First-principles data

Calculations on Sn2In2Ag3 (I4mm, No. 107) with SCAN yield a theoretical electronic band gap of 0.0 eV. Calculations on ZnKRbTe (F-43m, No. 216) with AM05 yield a ΔHf of -0.4 eV/atom.